DFT results

With r2SCAN+rVV10, we obtain for a metal-ferroelectric-metal stack of (001)-oriented Pca2_1 HfO2 and Ni-terminated NiSi2(001) at zero bias (8 cation planes thick, fluorite-type NiSi2 strained to fit the film, abrupt single-domain model, polarization counted from cubic fluorite, at the interface that the polarization points toward) (remark: not checked against measurements; the electrode is strained by up to 6.7%) a density of atomic contacts across the interface between film-side O and electrode-side Ni of 7.6 per nm², a shortest O(film)–Ni(electrode) distance of 1.93 Å, an average O–Ni contact length (O in the film, Ni in the electrode) of 1.93 Å, a density of atomic contacts across the interface between film-side Hf and electrode-side Ni of 30.6 per nm², a shortest Hf(film)–Ni(electrode) distance of 2.94 Å and an average Hf–Ni contact length (Hf in the film, Ni in the electrode) of 3.15 Å.